DFT results

- Ti2VGa (space group P4/mmm): r2SCAN Ti 3d electron count per atom (filled states) 2.9, titanium 3d band centre (filled states only, Fermi level at zero) -1.57 eV, V 3d electron count per atom (filled states) 3.9, vanadium 3d band centre (filled states only, Fermi level at zero) -1.63 eV, Ga 4s electron count per atom (filled states) 1.2, gallium 4s band centre (filled states only, Fermi level at zero) -6.90 eV
- KPdPu2Se4 (space group Cmcm): r2SCAN+rVV10 K 3p electron count per atom (filled states) 6.0, potassium 3p band centre (filled states only, Fermi level at zero) -14.00 eV, Pd 4d electron count per atom (filled states) 9.1, palladium 4d band centre (filled states only, Fermi level at zero) -2.52 eV, Pu 6d electron count per atom (filled states) 2.2, Pu 5f electron count per atom (filled states) 5.3
- KMgInP2 (space group C2/m): r2SCAN+rVV10 K 3p electron count per atom (filled states) 6.0, centroid of the occupied K 3p PDOS (E_VBM = 0) -14.01 eV, In 5s electron count per atom (filled states) 1.1, centroid of the occupied In 5s PDOS (E_VBM = 0) -5.88 eV, In 5p electron count per atom (filled states) 1.8, P 3p electron count per atom (filled states) 4.4
- ZrPtCu4 (space group F-43m): r2SCAN Zr 4d electron count per atom (filled states) 3.3, zirconium 4d band centre (filled states only, Fermi level at zero) -2.79 eV, Pt 5d electron count per atom (filled states) 9.1, platinum 5d band centre (filled states only, Fermi level at zero) -3.37 eV, Cu 3d electron count per atom (filled states) 9.7, copper 3d band centre (filled states only, Fermi level at zero) -3.20 eV
- GaSnO2Cl (space group P2_1/m): r2SCAN+rVV10 Sn 5p electron count per atom (filled states) 1.1, centroid of the occupied Sn 5p PDOS (E_VBM = 0) -2.71 eV, O 2p electron count per atom (filled states) 4.9, centroid of the occupied O 2p PDOS (E_VBM = 0) -3.85 eV, Cl 3p electron count per atom (filled states) 5.4, centroid of the occupied Cl 3p PDOS (E_VBM = 0) -2.36 eV
- Gd2WO6 (space group P2_12_12_1): r2SCAN Gd 5d electron count per atom (filled states) 1.1, centroid of the occupied Gd 5d PDOS (E_VBM = 0) -2.65 eV, Gd 4f electron count per atom (filled states) 7.1, centroid of the occupied Gd 4f PDOS (E_VBM = 0) -2.10 eV, W 5d electron count per atom (filled states) 3.0, centroid of the occupied W 5d PDOS (E_VBM = 0) -4.15 eV
- C18H15Br2NO2 (space group Pc): r2SCAN+rVV10 C 2p electron count per atom (filled states) 2.7, centroid of the occupied C 2p PDOS (E_VBM = 0) -5.40 eV, H 1s electron count per atom (filled states) 0.7, centroid of the occupied H 1s PDOS (E_VBM = 0) -6.07 eV, O 2p electron count per atom (filled states) 4.5, centroid of the occupied O 2p PDOS (E_VBM = 0) -4.41 eV
- YNpCl6 (space group C2): r2SCAN+rVV10 Y 4d electron count per atom (filled states) 1.6, Np 6d electron count per atom (filled states) 1.6, Np 5f electron count per atom (filled states) 4.2, centroid of the occupied Np 5f PDOS (E_VBM = 0) -0.22 eV, Cl 3p electron count per atom (filled states) 5.4, centroid of the occupied Cl 3p PDOS (E_VBM = 0) -3.77 eV
- NiPd3Se4 (space group P4_2/m): r2SCAN Ni 3d electron count per atom (filled states) 8.8, nickel 3d band centre (filled states only, Fermi level at zero) -1.08 eV, Pd 4d electron count per atom (filled states) 9.0, palladium 4d band centre (filled states only, Fermi level at zero) -2.49 eV, Se 4p electron count per atom (filled states) 4.4, selenium 4p band centre (filled states only, Fermi level at zero) -3.56 eV
- Na2Ag2HfTe4 (space group C2/m): r2SCAN+rVV10 Ag 4d electron count per atom (filled states) 9.9, silver 4d band centre (filled states only, Fermi level at zero) -4.78 eV, Hf 5d electron count per atom (filled states) 2.7, Te 5s electron count per atom (filled states) 1.8, tellurium 5s band centre (filled states only, Fermi level at zero) -11.56 eV, Te 5p electron count per atom (filled states) 4.8
- K2Gd2Sb2Se9 (space group C2/m): r2SCAN+rVV10 K 3p electron count per atom (filled states) 6.0, centroid of the occupied K 3p PDOS (E_VBM = 0) -13.55 eV, Gd 5d electron count per atom (filled states) 1.9, Gd 4f electron count per atom (filled states) 7.1, centroid of the occupied Gd 4f PDOS (E_VBM = 0) -4.85 eV, Sb 5s electron count per atom (filled states) 1.8
- VCrIrPt (space group Pmmm): r2SCAN V 3d electron count per atom (filled states) 3.8, vanadium 3d band centre (filled states only, Fermi level at zero) -2.02 eV, Cr 3d electron count per atom (filled states) 5.0, chromium 3d band centre (filled states only, Fermi level at zero) -2.03 eV, Ir 5d electron count per atom (filled states) 8.0, iridium 5d band centre (filled states only, Fermi level at zero) -3.24 eV
- RuPdGaAl (space group Pmmm): r2SCAN Ga 4p electron count per atom (filled states) 2.1, gallium 4p band centre (filled states only, Fermi level at zero) -4.71 eV, Al 3p electron count per atom (filled states) 2.0, aluminum 3p band centre (filled states only, Fermi level at zero) -4.75 eV
- Pt3Zn2Ga (space group Cmmm): r2SCAN Ga 4p electron count per atom (filled states) 2.5, gallium 4p band centre (filled states only, Fermi level at zero) -5.18 eV
- ZrVAs (space group P2_1/m): r2SCAN As 4p electron count per atom (filled states) 3.7, arsenic 4p band centre (filled states only, Fermi level at zero) -4.60 eV
- Rb2BaCdSb2 (space group Pmc2_1): r2SCAN+rVV10 Rb 4p electron count per atom (filled states) 6.0, centroid of the occupied Rb 4p PDOS (E_VBM = 0) -12.36 eV, Ba 5p electron count per atom (filled states) 6.0, centroid of the occupied Ba 5p PDOS (E_VBM = 0) -13.34 eV, Cd 4d electron count per atom (filled states) 10, centroid of the occupied Cd 4d PDOS (E_VBM = 0) -8.66 eV
- Y2ScRhGa3Ge2 (space group Amm2): r2SCAN Ge 4p electron count per atom (filled states) 3.0, germanium 4p band centre (filled states only, Fermi level at zero) -3.25 eV
- Ca2Os2O7 (space group Fd-3m): r2SCAN Os 5d electron count per atom (filled states) 5.3, centroid of the occupied Os 5d PDOS (E_VBM = 0) -4.63 eV, O 2p electron count per atom (filled states) 5.0, centroid of the occupied O 2p PDOS (E_VBM = 0) -3.88 eV
- GdLuCu2Ge2 (space group P3m1): r2SCAN Lu 4f electron count per atom (filled states) 14, lutetium 4f band centre (filled states only, Fermi level at zero) -5.26 eV, Cu 3d electron count per atom (filled states) 9.7, copper 3d band centre (filled states only, Fermi level at zero) -3.62 eV, Ge 4s electron count per atom (filled states) 1.3, germanium 4s band centre (filled states only, Fermi level at zero) -9.17 eV
- Zn2InRuO6 (space group C2/c): r2SCAN Zn 3d electron count per atom (filled states) 9.9, centroid of the occupied Zn 3d PDOS (E_VBM = 0) -5.08 eV, In 5s electron count per atom (filled states) 0.5, centroid of the occupied In 5s PDOS (E_VBM = 0) -5.48 eV, In 5p electron count per atom (filled states) 0.7, centroid of the occupied In 5p PDOS (E_VBM = 0) -4.19 eV
- Fr2Cu3CoF12 (space group C2/m): r2SCAN+U Cu 3d electron count per atom (filled states) 8.9, copper 3d band centre (filled states only, Fermi level at zero) -3.42 eV, Co 3d electron count per atom (filled states) 6.7, cobalt 3d band centre (filled states only, Fermi level at zero) -6.02 eV, F 2p electron count per atom (filled states) 5.7, fluorine 2p band centre (filled states only, Fermi level at zero) -4.38 eV
- GdAg2In (space group Fm-3m): r2SCAN Gd 5d electron count per atom (filled states) 2.4, gadolinium 5d band centre (filled states only, Fermi level at zero) -2.31 eV, Gd 4f electron count per atom (filled states) 7.0, gadolinium 4f band centre (filled states only, Fermi level at zero) -5.67 eV, Ag 4d electron count per atom (filled states) 9.7, silver 4d band centre (filled states only, Fermi level at zero) -5.13 eV
- TaCoP2 (space group Pnma): r2SCAN Ta 5d electron count per atom (filled states) 4.2, tantalum 5d band centre (filled states only, Fermi level at zero) -3.36 eV, Co 3d electron count per atom (filled states) 8.0, cobalt 3d band centre (filled states only, Fermi level at zero) -2.12 eV, P 3p electron count per atom (filled states) 3.5, phosphorus 3p band centre (filled states only, Fermi level at zero) -4.59 eV
- K3SeF7 (space group P4/mbm): r2SCAN K 3p electron count per atom (filled states) 6.0, centroid of the occupied K 3p PDOS (E_VBM = 0) -11.09 eV, Se 4p electron count per atom (filled states) 1.7, centroid of the occupied Se 4p PDOS (E_VBM = 0) -6.50 eV, F 2p electron count per atom (filled states) 5.6, centroid of the occupied F 2p PDOS (E_VBM = 0) -3.05 eV
- HfTiCu2Sn4 (space group P4mm): r2SCAN Hf 5d electron count per atom (filled states) 3.3, hafnium 5d band centre (filled states only, Fermi level at zero) -2.36 eV, Ti 3d electron count per atom (filled states) 3.0, titanium 3d band centre (filled states only, Fermi level at zero) -1.47 eV, Cu 3d electron count per atom (filled states) 9.7, copper 3d band centre (filled states only, Fermi level at zero) -3.38 eV
- La8CoAu2 (space group C2/m): r2SCAN Au 5d electron count per atom (filled states) 9.5, gold 5d band centre (filled states only, Fermi level at zero) -5.11 eV
- YNi2Al2 (space group I4/mmm): r2SCAN Y 4d electron count per atom (filled states) 2.1, yttrium 4d band centre (filled states only, Fermi level at zero) -2.41 eV, Ni 3d electron count per atom (filled states) 8.9, nickel 3d band centre (filled states only, Fermi level at zero) -2.11 eV, Al 3p electron count per atom (filled states) 2.3, aluminum 3p band centre (filled states only, Fermi level at zero) -3.35 eV
- Yb2Ni3B6 (space group Cmmm): r2SCAN B 2p electron count per atom (filled states) 2.5, boron 2p band centre (filled states only, Fermi level at zero) -4.16 eV
- Y2NiAuC (space group P4/mmm): r2SCAN C 2p electron count per atom (filled states) 3.5, carbon 2p band centre (filled states only, Fermi level at zero) -3.50 eV
- NaLiCa2Cl6 (space group R3): r2SCAN+rVV10 Cl 3p electron count per atom (filled states) 5.8, centroid of the occupied Cl 3p PDOS (E_VBM = 0) -1.00 eV
- La2PdTe (space group Cmcm): r2SCAN+rVV10 Te 5s electron count per atom (filled states) 1.6, tellurium 5s band centre (filled states only, Fermi level at zero) -11.94 eV, Te 5p electron count per atom (filled states) 4.3, tellurium 5p band centre (filled states only, Fermi level at zero) -3.71 eV
- SrTiAsF (space group P4/nmm): r2SCAN Ti 3d electron count per atom (filled states) 2.9, titanium 3d band centre (filled states only, Fermi level at zero) -1.87 eV, As 4s electron count per atom (filled states) 1.7, arsenic 4s band centre (filled states only, Fermi level at zero) -11.10 eV, As 4p electron count per atom (filled states) 4.3, arsenic 4p band centre (filled states only, Fermi level at zero) -3.02 eV